First-principles data

Compound  Space group  Theory  Result
Au2SiTe3  Cc  r2SCAN+rVV10  mean Bader effective charge Q$_B$ of Au -0.18 e; mean Bader effective charge Q$_B$ of Si 0.76 e; mean Bader effective charge Q$_B$ of Te -0.13 e
rhombohedral Ca$_2$IP  R-3m  r2SCAN+rVV10  electron DOS mass m$_{de}$ 1.1 m₀; effective density of states in the conduction band at room temperature 3.1e+19 per cm³; energy distance from the lowest conduction band to the next 1.35 eV; m$_h$ 1.9 m₀; m$_h$* (DOS) 2.8 m₀; effective density of states in the valence band at room temperature 1.2e+20 per cm³